According to DFT (PBEsol), hexagonal BiCsSn(10-10) in P6_3mc, hexagonal (t_film = 11.9 Å) has a surface energy of 0.43 J/m². At the DFT-LDA level, the (010) surface of IrPTe in Pca21 (18.2 Å film) (remark: doubtful: it includes the strain energy of another functional's geometry) shows a surface energy of 1.11 J/m². At the MACE-MPA-0 (machine-learned potential) level, tetragonal Ge2HfNi(100) in P4/nmm, tetragonal (t_film = 3.8 Å) shows a surface energy of 1.30 J/m². At the HSE06 hybrid DFT level, tetragonal CaGa2In2(100) in I4/mmm, tetragonal (t_film = 9.1 Å) (remark: doubtful: it includes the strain energy of another functional's geometry) shows a surface energy of 0.53 J/m². According to DFT (PBEsol), orthorhombic CN2Nb3(001) in Immm, orthorhombic (t_film = 18.8 Å) has a surface energy of 2.17 J/m². At the PET-MAD-S 1.6+D3(BJ) (machine-learned potential) level, orthorhombic Al2Ga3P5(010) in Imm2, orthorhombic (t_film = 9.6 Å) shows a surface energy of 1.03 J/m². According to r2SCAN meta-GGA, tetragonal NiRuSi2Sr(100) in I-4m2, tetragonal (t_film = 4.0 Å) has a surface energy of 1.60 J/m². At the N12 level, tetragonal AlBaGa3(100) in I4mm, tetragonal (t_film = 11.4 Å) (remark: doubtful: it includes the strain energy of another functional's geometry) shows a surface energy of 0.83 J/m². At the DFT-LDA level, monoclinic Cd2Pb4S3Se3(010) in C2/m, monoclinic (t_film = 18.5 Å) (remark: doubtful: it includes the strain energy of another functional's geometry) shows a surface energy of 0.50 J/m². At the HSE06 hybrid DFT level, the (010) surface of SrHOI in Pnma (10.5 Å film) shows a surface energy of 0.42 J/m². At the DFT-LDA level, the (110) surface of Mn2IrAl in F-43m (6.2 Å film) (remark: doubtful: it includes the strain energy of another functional's geometry) shows a surface energy of 2.45 J/m². According to r2SCAN+SOC, tetragonal CuIrMg4(110) in P4/mmm, tetragonal (t_film = 9.1 Å) (remark: doubtful: it includes the strain energy of another functional's geometry) has a surface energy of 1.31 J/m². At the DFT (PBEsol) level, monoclinic GeLa6Te5(010) in C2/m, monoclinic (t_film = 6.7 Å) shows a surface energy of 0.74 J/m². According to HSE06 hybrid DFT, hexagonal Ga3Ge2Y3Zn(10-10) in P-62m, hexagonal (t_film = 18.3 Å) (remark: doubtful: it includes the strain energy of another functional's geometry) has a surface energy of 1.04 J/m². According to r2SCAN meta-GGA, orthorhombic Fe2Pd7(010) in Fmmm, orthorhombic (t_film = 11.3 Å) has a surface energy of 1.56 J/m². At the HISS level, orthorhombic Ta5TiW6(001) in Immm, orthorhombic (t_film = 20.3 Å) (remark: doubtful: it includes the strain energy of another functional's geometry) shows a surface energy of 3.34 J/m².